Computed values

r2SCAN gives ordered Mg0.5Hg0.5Si0.5Ge0.5P2 (I-4, tetragonal) a hole mass (harmonic mean over directions) of 0.300 m_e, a highest zone-centre vibration of the computed cell of 470.3 cm⁻¹ and an energy of mixing from MgHgSi2P4 and MgHgGe2P4 in the I-4 structure of -0.517 meV/atom.
PET-OMat-S (machine-learned potential) predicts that InAl4N5 (R3m) has a lowest optical phonon at the zone centre (negative if imaginary) of 89.18 cm⁻¹, a mean lattice thermal conductivity at 300 K of 78.51 W/(m K), a lattice thermal conductivity across the c axis at 300 K of 105.3 W/(m K), a lattice thermal conductivity along the c axis at 300 K of 24.83 W/(m K) and a mean lattice thermal conductivity at 300 K with a single isotope of each element of 78.86 W/(m K).
optPBE-vdW gives CaLaIrCu (P3m1) a density of states within about 0.2 eV of the Fermi level of 0.542 states/eV per atom and a mean Fermi velocity of 4.564 10⁵ m/s.
r2SCAN+D3(BJ) predicts that B19 WIr has a density of states within about 0.2 eV of the Fermi level of 0.586 states/eV per atom and a mean Fermi velocity of 5.748 10⁵ m/s.
rVV10 predicts that LaHBrI (R3m, rhombohedral) (at a pressure of 2 GPa) (remark: without LO-TO splitting) has a highest zone-center phonon of 991 cm⁻¹.
HSE06 gives KMg2GaO4 (I-42m, tetragonal) a volume of 13.2 Å³ per atom.
PBEsol predicts that Mg2CuInSe4 (I-42m, tetragonal) has a bulk modulus of 54 GPa.
PET-OMat-S+D3(BJ) (machine-learned potential) predicts that In5P2As3 (Imm2) has a bulk modulus of 57 GPa.
HSE06 gives AgCd2InS4 (I-42m, tetragonal) (at a pressure of 1.5 GPa) (remark: without LO-TO splitting) a highest zone-center phonon of 326 cm⁻¹.
PET-OMAD-S (machine-learned potential) predicts that TaTi4C5 (I4/m, tetragonal) has a volume of 10.1 Å³ per atom.
LDA gives Rb2InH5 (I4mm, tetragonal) (remark: doubtful) a mean electronic relative permittivity of 3.245 and a long-wavelength refractive index (mean over directions) of 1.801.
r2SCAN predicts that MgCd2PClI2 (Pm) has a mean distance from the P site to its 4 nearest neighbours of 2.469 Å.